First-principles data

| Compound | Space group | System | Method | Result |
|---|---|---|---|---|
| double perovskite Sr2CrNbO6 | - | (111) surface plane, terminated by half a plane of Cr over SrO3 | r²SCAN+U | moment within spheres of topmost atoms (Cr) 2.02 μB |
| Ba2AgF8 | Immm | (112) surface plane, terminated by F over Ba | r2SCAN meta-GGA | moment within spheres of topmost atoms (F) 0.04 μB |
| perovskite SrIrO3 | - | (010) surface plane, terminated by half a plane of Ir over O | r2SCAN meta-GGA | moment within spheres of topmost atoms (Ir) 0.31 μB |
| NiRh2Se4 | C2/m | (001) surface plane, terminated by half a plane of Se over half a plane of Ni, half a plane of Se and Rh | r2SCAN meta-GGA | moment within spheres of topmost atoms (Ni) 0.11 μB |